First-principles data

Calculations on a neutral missing Al atom (v_{Al}) in Ti₇Al [Fm3̄m] (supercell of 32 atoms) with r2SCAN yield a near-Fermi-level density of states (DOS, window half-width ≈ 0.4 eV) of 1.466 states/eV per atom.
Calculations on YPtGa₂Al₄ [P4/mmm] with r2SCAN yield a near-Fermi-level density of states (DOS, window half-width ≈ 0.4 eV) of 0.214 states/eV per atom.
With r2SCAN, we obtain for a neutral N interstitial defect (Nᵢ) in BaAgZn₂ [R3̄m] (supercell of 32 atoms) a near-Fermi-level density of states (DOS, window half-width ≈ 0.4 eV) of 0.525 states/eV per atom.
With PBEsol, we obtain for a neutral missing Sc atom (v_{Sc}) in ScCo₂In [P4/mmm] (supercell of 32 atoms) a near-Fermi-level density of states (DOS, window half-width ≈ 0.4 eV) of 0.920 states/eV per atom.
With r2SCAN, we obtain for cubic Laves phase TmIr₂ (remark: doubtful: the cells may be in different spin or electronic states, so their differences needn't come from the stated change) a near-Fermi-level density of states (DOS, window half-width ≈ 0.4 eV) of 2.012 states/eV per atom, a spin polarisation of the electronic states near the Fermi level of -65.89 % and a max. atomic spin moment m_s of 1.605 μB.
With HISS, we obtain for Sb replacing Bi (Sb_{Bi}) in Sc₄BiSe₂ [P2₁/m] (site fraction 1/4) a near-Fermi-level density of states (DOS, window half-width ≈ 0.4 eV) of 0.428 states/eV per atom.
With PBEsol, we obtain for HfNi₂Ru₄Zn [Amm2] a near-Fermi-level density of states (DOS, window half-width ≈ 0.4 eV) of 0.960 states/eV per atom, a G_H of 80.71 GPa, an E_VRH of 216.5 GPa, a maximum zone-centre phonon frequency ω_max of the modelled cell of 251.2 1/cm, an energy relative to the composition-weighted average of HfNi₆Zn and HfRu₆Zn in their P6̄m2 forms of 7.992 meV per atom and a Poisson's ratio (Voigt–Reuss–Hill average) of 0.342.
Calculations on CuCdBi [F4̄3m] with MS-PBEl yield a near-Fermi-level density of states (DOS, window half-width ≈ 0.4 eV) of 0.337 states/eV per atom.
With r2SCAN, we obtain for Zn replacing Al (Zn_{Al}) (site 4 of 6) in Co₇Al₁₂ [P1̄] (site fraction 1/24) a near-Fermi-level density of states (DOS, window half-width ≈ 0.4 eV) of 0.436 states/eV per atom, a spin polarisation of the electronic states near the Fermi level of -16.30 %, a total spin moment m_s of the cell of 4.784 μB and a max. atomic spin moment m_s of 1.246 μB.
With r2SCAN+rVV10, we obtain for Hf₂TiPt₉ [P4/mmm] a near-Fermi-level density of states (DOS, window half-width ≈ 0.4 eV) of 0.359 states/eV per atom.
With HSEsol, we obtain for Ca6Pd2Ge [P31m] a near-Fermi-level density of states (DOS, window half-width ≈ 0.4 eV) of 0.464 states/eV per atom.
Calculations on Ga replacing Zn (Ga_{Zn}) (site 1 of 4) in IrCoZn₆ [Pmm2] (site fraction 1/24) with r2SCAN yield a near-Fermi-level density of states (DOS, window half-width ≈ 0.4 eV) of 0.415 states/eV per atom.
Calculations on Lu replacing Ti (Lu_{Ti}) in TiN (site fraction 1/16) with PBEsol+U yield a near-Fermi-level density of states (DOS, window half-width ≈ 0.4 eV) of 0.384 states/eV per atom.
With HSE06, we obtain for Fe₁₁Si₅ [Pm3̄m] a near-Fermi-level density of states (DOS, window half-width ≈ 0.4 eV) of 0.406 states/eV per atom, a spin polarisation of the electronic states near the Fermi level of -46.51 % and a max. atomic spin moment m_s of 3.081 μB.
With r2SCAN, we obtain for Al substituting for Ni (site 1 of 6) in Mn4FeNi15 [P4/mmm] (6.67% Al) a near-Fermi-level density of states (DOS, window half-width ≈ 0.4 eV) of 0.598 states/eV per atom, a spin polarisation of the electronic states near the Fermi level of -38.72 %, a total spin moment m_s of the cell of 26.45 μB and a max. atomic spin moment m_s of 3.681 μB.
Calculations on Sn substituting for Sb in Ti4C2SbP [P-6m2] (1 in 4) with HSE06 yield a near-Fermi-level density of states (DOS, window half-width ≈ 0.4 eV) of 0.343 states/eV per atom.